formula	space group	system	theory	result	experimental value
cubic GaV₄S₈	-	-	DFT (PBEsol)	net magnetization 0.38 μ_B/atom	saturation moment per atom = 0.062 μB
ZrHfS₄	P2₁/m	nanosheet, 1L	PBE+D3(BJ)	theoretical energy gap 1.11 eV	-